Computed values

Calculations on P_C (site 2 of 8) in TiSiC2 (P3m1) (1 in 24) with DFT (PBEsol) yield a substitutional energy of 0.00 eV.
Calculations on a neutral Cu vacancy in Mn6FeCu (Pm-3) (32-atom cell, from the pure elements) with DFT (PBEsol) (remark: doubtful) yield a formation energy of 0.93 eV.
With HSE06 hybrid DFT, we obtain for the (11-20) surface of YScAlN3 (P3m1) (9.5 Å film) an electron affinity χ of 1.73 eV.
With DFT-LDA, we obtain for a freestanding sheet of Sb2SeTe2 (R3m) (3 layers) (remark: doubtful) a valence band maximum below the vacuum level of 5.52 eV.
With PET-MAD-S 1.6 (machine-learned potential), we obtain for the (010) surface of La2OS2 (Pnma) (6.1 Å film) a surface energy per unit area of 0.94 J/m2.
With PET-OMat-S+D3(BJ) (machine-learned potential), we obtain for neutral V_Ga (site 1 of 3) in ordered In0.25Ga0.75Se (P3m1) (under -1% of biaxial strain in the (0001) plane, 32-atom cell, from the pure elements) a formation energy of 2.32 eV.
With optB88-vdW, we obtain for SnGe4SeTe4 (Cm) a theoretical largest eigenvalue gap in the neighborhood of the Fermi level of 0.697 eV and a theoretical highest occupied to lowest unoccupied eigenvalue gap of 0.697 eV.
Measurements on NaSb (P21/c) find a band gap of 0.82 eV. Calculations on NaSb (P2_1/c) with HSE06@PBE yield a theoretical min. direct gap of 1.083 eV.